Simulation summary

When GeSn (C2/m) (pressure: 2 GPa) is calculated with r2SCAN meta-GGA, the average volume per atom is 27.8 Å³/atom.